Formula, Space group, Theory, Resistivity at 300 K of a square wire 8 nm wide in r2SCAN [μΩ cm]
MgRh4Al3, Im-3m, r2SCAN, 26.7
trigonal Li₂Au₃Sn, "P3̄m1, #164", r2SCAN, 28.6
rhombohedral LaNiAl₄Ge₂, "R3̄m, #166", r2SCAN, 41.7
LiAl3, P63/mmc, r2SCAN, 11.9
rhombohedral La₃GaN, "R3̄c, #167", r2SCAN, 89.4
tetragonal YCd₂Sn, "P4/mmm, #123", r2SCAN, 29.2
cubic V₆RhGa, "Pm3̄, #200", r2SCAN, 111.3
tetragonal HfTi₂Ru₃, "P4/mmm, #123", r2SCAN, 28.8
CoNiSiP, Pmc21, r2SCAN, 20.0
tetragonal CaOsAsF, "P4/nmm, #129", r2SCAN, 39.6
hexagonal ScNb₂C₂P, "P6₃/mmc, #194", r2SCAN, 56.3
hexagonal BaInSn, "P6₃mc, #186", r2SCAN, 51.4